First-principles data

RPBE predicts that a (100) film of CoNiCu (about 12 Å thick ({0001} on the underlying hexagonal axes)) has a net magnetization of 0.74 μ_B/atom. PBEsol predicts that the (110) surface plane of B2 CoFe (slab thickness = 10.0 Å) has a net magnetization of 2.25 μ_B/atom. PBE gives a (010) film of Ir1 Pt1 (t ≈ 8 Å, outermost Ir atoms replaced with Co) a net magnetization of 0.60 μ_B/atom. rev-vdW-DF2 gives a sheet of trigonal Cl3 Fe1 (P312, trigonal) (2L) a net magnetization of 1.25 μ_B/atom.